Task: estimate the PBEsol result for the (11-23)[1-100] symmetric tilt grain boundary in AlB2-type TiB2 (remark: not checked against measurements).
Answer: work of separation 4.82 J/m²

Task: estimate the RPBE result for the Σ99 (557)[1-10] symmetric tilt grain boundary in rock-salt TiN (remark: not checked against measurements).
Answer: work of separation 2.95 J/m²

Q: What does RPBE give for the β-Sn STGB with boundary plane (201) and tilt axis [010] (remark: not checked against measurements; a lower structure may exist; the work of separation may be too high; the cut leaves faces that lie above the crystal's plain ones; may depend on the cell's size; the boundary is a wide layer)?
A: The work of separation is 0.51 J/m².

Q: What does r2SCAN give for the Σ21 (541)[-111] symmetric tilt grain boundary in bcc W (remark: not checked against measurements)?
A: The work of separation is 4.93 J/m².

Task: estimate the PBEsol result for the Σ9 (221)[1-10] symmetric tilt grain boundary in diamond-cubic C (remark: not checked against measurements).
Answer: work of separation 8.65 J/m²

Q: What does PBEsol give for the Σ13 (320)[001] symmetric tilt grain boundary in rock-salt TiC (remark: not checked against measurements)?
A: The work of separation is 3.34 J/m².

Task: estimate the r2SCAN result for the Σ37 (610)[001] symmetric tilt grain boundary in fcc Cu (remark: not checked against measurements).
Answer: work of separation 2.81 J/m²

Task: estimate the RPBE result for the Σ7 (321)[-111] symmetric tilt grain boundary in fcc Rh (remark: not checked against measurements).
Answer: work of separation 3.15 J/m²

Q: What does PBEsol give for the (213) twin boundary in θ-CuAl2 (remark: not checked against measurements; may depend on the cell's size)?
A: The work of separation is 2.42 J/m².

Q: What does r2SCAN give for the Σ11(332)[1-10] STGB in bcc Nb (remark: not checked against measurements)?
A: The work of separation is 3.89 J/m².

Task: estimate the PBEsol result for the Σ21 (4-21)[11-2] symmetric tilt grain boundary in CsCl-type RuAl (remark: not checked against measurements).
Answer: work of separation 4.04 J/m²

Q: What does PBEsol give for the Σ75 (7-51)[11-2] symmetric tilt grain boundary in fluorite NiSi2 (remark: not checked against measurements; a lower structure may exist; the cut leaves faces that lie above the crystal's plain ones; may depend on the cell's size)?
A: The work of separation is 2.02 J/m².

Q: What does r2SCAN give for CsCl-type RhAl(110) with 14.3 O/nm² at its interface with another CsCl-type RhAl(110) (stack given from the bottom upwards, close-packed rows aligned) (remark: this method missed its lab check; an idealized interface; the parted faces rebuild)?
A: The work of separation (at the weakest cut) is 1.73 J/m².

Q: What does r2SCAN give for the Σ17 (410)[001] symmetric tilt grain boundary in rutile SnO2 (remark: not checked against measurements; a lower structure may exist; may depend on the cell's size)?
A: The work of separation is 1.57 J/m².

Q: What does RPBE give for the Σ3 (112)[1-10] symmetric tilt grain boundary in rock-salt ZrN (remark: not checked against measurements)?
A: The work of separation is 2.07 J/m².

Task: estimate the r2SCAN result for the (101) twin boundary in MnP-type NiSi (remark: not checked against measurements; a lower structure may exist).
Answer: work of separation 3.50 J/m²